Formula; Symmetry; Case; Method; Remark; Result; experiment
Cs3BiO; Cm; (22-1) surface; r2SCAN+rVV10; may be polar; surface energy 0.31 J/m2; -
tetragonal ordered MgTe0.25Se0.75; I-42m; -; HSE06 hybrid DFT; -; calculated band gap 3.30 eV; -
rhombohedral niobium cobalt nickel silicide Nb6Co3NiSi2; R-3m; -; r2SCAN meta-GGA; -; net moment 0.32 μB/atom; -
tetragonal lithium calcium titanium oxide Li2CaTiO4; I-42m; -; r2SCAN+U; -; volume 11.1 Å³/atom; -
tetragonal intermetallic Sr5Sn3; I4/mcm; -; r2SCAN meta-GGA; -; energy of formation -0.76 eV/atom; -
rhombohedral strontium zirconium nitride SrZrN2; R-3m; -; r2SCAN meta-GGA; -; electronic permittivity by r2SCAN 9.07; -
tetragonal lithium tin bromide Li2SnBr6; P42/mnm; -; r2SCAN meta-GGA; -; volume 27.4 Å³/atom; -
rhombohedral zinc manganese iron oxide Zn11Mn6Fe6O32; R-3m; -; r2SCAN+U; -; calculated least direct gap 1.57 eV; -
B8 MgTe; -; start: r²SCAN; GW (G₀W₀@r2SCAN); -; calculated band gap 2.08 eV; MgTe (phase not stated): band gap 3.49 eV
hexagonal NaLiTlMgSbSe4(21-30); P63mc; -; r2SCAN+rVV10; -; surface energy 0.48 J/m2; -
monoclinic Co3SbTe3Se2; P21; -; r2SCAN meta-GGA; -; "density 7.67 g/cm³; energy above competing phases 24 meV/atom; cohesive energy 3.39 eV/atom; states at Fermi level 0.25 per eV per atom"; -
hexagonal ytterbium aluminum boride YbAl26B54; P6/mmm; -; GGA-PBEsol; -; volume 8.6 Å³/atom; -